Computed values

1. Ir$_2$ZnAl intermetallic (P4/mmm): DFT (LDA) volume 13.0 Å³/atom
2. Cu2PtIn (I4/mmm): SG4 volume 14.4 Å³/atom